Calculated properties

* AlHCl* → AlH* + Cl* on Ru(0001): harmonic transition-state theory on optB88-vdW//rev-vdW-DF2 (remark: the same calculation in rev-vdW-DF2 missed its lab check on barriers) log₁₀ of the forward rate constant k_f (s⁻¹) at 200 °C 4.8, log₁₀ of the forward rate constant k_f (s⁻¹) at 300 °C 6.0, log₁₀ of the forward rate constant k_f (s⁻¹) at 400 °C 6.9, base-10 logarithm of the per-site reverse rate constant in s⁻¹ at 300 °C and unit coverages 9.5